When the reaction O-H* + HfCp(OMe)3 → O-Hf(C5H5)(OMe)2* + MeOH (HfCp(OMe)3 = (cyclopentadienyl)trimethoxohafnium) at a full inhibitor layer of butanethiol (bound by BuSH + OH* → C4H9S* + H2O; 3.3 per nm²) on amorphous HfO2 film surface with an areal OH density of 6.7/nm² (1.19 nm² cell) is calculated with optB88-vdW//r²SCAN+rVV10 (remark: not checked against measurements; a surface atom is drawn up, over an unknown barrier; an unconfirmed saddle; one patch of a glass that a learned potential made), the ΔE_TS (vs. separated reactants) is 0.04 eV, the activation barrier from the adsorbed state is 1.00 eV and the ΔE‡ shift of the TS level by the inhibitor (inhibited − uninhibited, best site on each) is 1.90 eV.
When the reaction Rh(acac)3 → C15H20O6Rh* + H* (by C-H scission; Rh(acac)3 = tris(acetylacetonato)rhodium) on Ru (0001), bare (1.57 nm² cell, gas at 10 Pa) is calculated with transition-state theory on r²SCAN+rVV10 (remark: this method missed its lab check on sticking probabilities; with estimated vibrations), the base-10 logarithm of the reverse rate coefficient in s⁻¹ at 250 °C is 4.6 and the decadic logarithm of the reaction probability per incident molecule at 250 °C is 0.0.
When the reaction 4 PC8H18O3* → P2C16H34O5* + PC8H19O3* + PC8H17O3* + H2O* at a full inhibitor layer of octylphosphonic acid (bound by OctPO3H2 → PC8H18O3* + ½ H2; 5.0 per nm²) on bare TiN(100) surface (1.78 nm² cell) is calculated with optB88-vdW//r²SCAN+rVV10 (remark: r2SCAN+rVV10 missed its lab check on layers' densities and losses; other bonds change too; the products may lie far above their lowest places), the reaction energy with products adsorbed is 1.30 eV.
We ran optB88-vdW//r²SCAN+rVV10 on the reaction Ru(EtCp)* + H2 → RuH* + EtCpH on methylated amorphous SiO2 (a model of SiOCH), with 2.8 Si-CH3 and 1.4 OH per nm², carrying the product of O-H* + Ru(EtCp)(NC4H4) → O-Ru(EtCp)* + pyrrole (1.45 nm² cell) (remark: not checked against measurements; one patch of a glass that a learned potential made; the reference surface relaxed to a lower form; the slab may have a lower form) and found that its reaction energy including product desorption, relative to the separated reactants is 3.45 eV and its E(separated products) − E(separated reactants), with the surface annealed is 3.33 eV.